At the PBE+D3(BJ) level, 1T-stannic selenide in P-3m1 (-2.25% uniaxial strain along [0001]) shows a minimum optical phonon frequency ω_min at the Γ point (imaginary modes negative) of 128.3 cm^-1.

According to GFN1-xTB (tight binding), Pb6CdZnSe8 (lead cadmium zinc selenide) in P2/m (remark: without LO-TO splitting) has a highest phonon wavenumber at q = 0 (without LO–TO splitting) of 190 cm^-1.

According to revPBE+D3(BJ), BaB6 (barium boride) in Pm-3m (+1.5% biaxial strain in the (111) plane) (remark: without LO-TO splitting) has a highest phonon wavenumber at q = 0 (without LO–TO splitting) of 1124 cm^-1.

At the PBEsol level, KSr2AsI2 in P-6m2 (remark: without LO-TO splitting) shows a highest phonon wavenumber at q = 0 (without LO–TO splitting) of 176 cm^-1.